First-principles data

formula, space group, case, theory, remark, result
Si3Ti5, P63/mcm, "interstitial B diffusion, parallel to [001], where diffusion is fastest, B2H6 and H2 partial pressures of 1 bar each, dilute-solution approximation, ignoring compound formation", PBEsol + harmonic transition-state theory on rescaled r2SCAN geometries and vibrations, "not checked against measurements; beyond the dilute limit, so only a formal value", base-10 logarithm of the permeability in atoms per meter per second at 100 °C 6.0; base-10 logarithm of the permeability in atoms per meter per second at 400 °C 15.6; base-10 logarithm of the permeability in atoms per meter per second at 800 °C 20.2
hydroxylated (101) face of α-cristobalite SiO2 with 4.9 OH nm⁻² present as single silanols, -, "band of the Si-O stretch of O bonded to Ru and Si (mixed with the bend of OH bonded to Ru and Si; one mode per cell) at the reacting site after the step O-Ru(EtCp)* + N2H4 → O-Ru(NHNH2)* + EtCpH (earlier: Ru(EtCp)(dmpd) binds at O-H and loses dmpd as Hdmpd; dmpd = 2,4-dimethylpentadienyl), in-plane cell area of 1.6 nm²", r2SCAN+rVV10, such values missed their lab check in r2SCAN+rVV10; the product may have lower forms, vibrational frequency in the harmonic approximation 1028 cm^-1; ν̃_harm with H replaced by ²H 1031 cm^-1
H2O2-induced Si–Ge bond oxidation with F⁻ participation in aqueous medium for a cluster mimicking SiGe (Si(GeH3)3-GeH3), -, "3 extra waters included explicitly, relative to the preassociated etchant at 1 M, multistep oxidation path", ωB97M-V/SMD//B3LYP-D4, this method missed its lab check, Gibbs energy change ΔG for forming the prereaction complex from the separated reactants at 25 °C 22.4 kJ mol⁻¹; free energy of TS1 with respect to the isolated reactants at 25 °C (Si–O formation with 2 H transfers) 86.6 kJ mol⁻¹; G(adduct intermediate) − G(separated reactants) at 25 °C 77.8 kJ mol⁻¹; Gibbs free energy change from the free reactants to the second transition state (Ge–O bond forms as the Si–Ge and O–O bonds break and hydrogen is transferred) at 25 °C 118.1 kJ mol⁻¹; free energy of the product complex with respect to the isolated reactants at 25 °C -387.2 kJ mol⁻¹
oxygen vacancy in amorphous In–Al–O (In:Al = 2:1), -, average over sites, DFT-r2SCAN, "a learned potential made the glass; probably too shallow; leaves out levels buried in the valence band, so may be too shallow; some of its traps are shallow in r2SCAN, and may ionise in a larger cell", "occupied Kohn–Sham defect level relative to the CBM, q = 0 -0.58 eV"
a-InZnO (In:Zn = 1:5), -, "Zn atom (bonded to 4 O; to 5 O without the defect; 3.91 Å from the defect) at an O vacancy (charge +2; the missing O was bonded to 4 Zn; nearest metals Zn at 2.0 Å, Zn at 2.1 Å, Zn at 2.3 Å, Zn at 2.5 Å and Zn at 3.3 Å)", LAK on r2SCAN geometries, such values missed their lab check; a learned potential made the glass; includes a lasting rearrangement of the glass, QCC C_Q for Zn-67 21.8 MHz
"bare, unpassivated (100) MgO", -, "F atom (bonded to 5 Mg of the surface) of the adsorbed product of the step WF6 → WF5* + F*, coverage = 0.71/nm2", PBEsol ΔSCF on r2SCAN+rVV10 geometries, "its lab check passed, but had no case like this; the product may have lower forms", "F 1s core ionization energy (relative to the vacuum level of the surface with no adsorbate, calibrated using one experimental peak) 690.26 eV"
a-GaZnO (Ga:Zn = 1:1), -, "O atom (bonded to 2 Ga and 1 Zn; 2.53 Å from the defect) at an O vacancy holding one H (charge -1; as H on metal; the missing O was bonded to 1 Ga and 3 Zn; nearest metals Zn at 1.7 Å, Ga at 1.7 Å, Zn at 1.8 Å, Zn at 2.1 Å and Zn at 3.7 Å)", LAK on r2SCAN geometries, such values missed their lab check; a learned potential made the glass; it may ionize in a larger cell; metals trap two of the electrons, ¹⁷O NMR quadrupolar coupling parameter C_Q 4.48 MHz
non-crystalline In–Ga–Zn oxide with [In]:[Ga]:[Zn] = 3:1:1, -, "O atom (neighbours Ga at 1.88 Å (which has 3 O), In at 2.07 Å (5 O), In at 2.10 Å (6 O); 2.94 Å from the defect) at an O vacancy (charge 0; the missing O was bonded to 2 In, 1 Ga and 1 Zn; nearest metals Ga at 1.4 Å, In at 2.0 Å, In at 2.2 Å, Zn at 2.6 Å and Ga at 3.2 Å)", LAK ΔSCF on r2SCAN geometries, not checked against measurements; a learned potential made the glass; it may ionize in a larger cell, O 1s binding energy relative to the average for oxygen in the defect-free film -0.38 eV
a-InZnO (In:Zn = 2:1), -, "Zn atom (bonded to 4 O at 1.89 to 2.02 Å), melt-quench model no. 3, without defects", HSE06 on r2SCAN geometries, such values missed their lab check; a learned potential made the glass, QCC C_Q for Zn-67 27.2 MHz
"hydroxylated monoclinic HfO2(-111) surface (2.3 terminal OH/nm², 2.3 bridging OH/nm²)", -, "N atom (bonded to 2 C and Si, and to Hf of the surface) of intact adsorbed SiH3(NEt2), coverage = 0.76/nm2", r2SCAN ΔSCF on r2SCAN+rVV10 geometries, "its lab check passed, but had no case like this", "N 1s core ionization energy (relative to the vacuum level of the surface with no adsorbate, calibrated using one experimental peak) 403.01 eV"
"Mo(211) slab, initially bare, with S surface coverage of 4.1 atoms per square nanometre", -, "reaction H2S(g) → S(surface) + H2(g), surface area of 0.97 nm² per cell", rev-vdW-DF2//r2SCAN+rVV10, r2SCAN+rVV10 missed its lab check; r2SCAN+rVV10's magnetism here may be an artefact, ΔEr averaged over coverage from 0 to this value -2.87 eV
LaCl3 surface with (10-10) orientation, -, "ligand transfer Cl* + Hacac → acac* + HCl, which hands acac to a top La atom (originally bonded to 8 Cl), surface area of 1.96 nm² per cell", r2SCAN+rVV10, -, bond length of the newly formed O–La bond in the product state 2.27 Å
non-crystalline In–Ga–Zn oxide with [In]:[Ga]:[Zn] = 3:1:2, -, "O atom (neighbours Ga at 1.98 Å (which has 4 O), Zn at 2.11 Å (4 O), In at 2.12 Å (5 O), Ga at 2.22 Å (5 O); 2.39 Å from the defect) at an O vacancy (charge 0; the missing O was bonded to 3 In and 1 Ga; nearest metals In at 1.5 Å, Ga at 1.8 Å, In at 2.3 Å, In at 2.4 Å and Zn at 3.0 Å)", r2SCAN with a full core hole, such values missed their lab check; a learned potential made the glass; it may ionize in a larger cell, "ΔE_onset (O K-edge XAS, relative to the same atom without the defect) -0.76 eV; O K-edge absorption centroid shift relative to the same atom without the defect -0.21 eV"
tetragonal PbZr0.5Ti0.5O3(001) thin film (space group P4mm) with chromium (001) top and bottom electrodes shorted together, -, "16 cation planes thick, ending in (Zr,Ti)O2 below and PbO above, ordered alloy, bcc Cr strained to fit the film, abrupt single-domain model, at the bottom electrode", r2SCAN+rVV10, "this method missed its lab check; sensitive to spin; carriers spilled into the film in r2SCAN+rVV10, so barriers and fields reflect a pinned band edge, not the interface; includes any change in the interface's bonding", effective charge-screening length l_eff 0.031 Å
hydrogen-passivated Si(100)-2×1 surface with one H bonded to each dimer Si atom, -, "reaction Si-H* + PCl3 → Si-PCl2* + HCl (ligand exchange on a hydrogen-ended surface), in-plane supercell area of 1.18 nm²", transition-state theory on HSE06-D3(BJ)//r2SCAN+rVV10, not checked against measurements; a lower path may exist, decadic logarithm of the unimolecular rate constant (s⁻¹) for reaction of the adsorbed complex at 300 °C -4.0; decadic logarithm of the unimolecular rate constant (s⁻¹) for reaction of the adsorbed complex at 400 °C -1.5
non-crystalline Si2N2O, -, "reaction Si-O + CH3OH → Si-OCH3 + H-O of one molecule with one Si-O bond, for one representative 1.64 Å Si–O bond, attacked Si coordinated by 1 O and 3 N, leaving O by 2 Si, Si–O–Si angle 128°", PBE0-D3(BJ) on r2SCAN+rVV10 geometries, a learned potential made the glass; the attacked bond doesn't fully break, computed gamma-point energy gap of the simulation cell at the TS geometry 5.22 eV; computed cell bandgap at the Γ point after the reaction 5.41 eV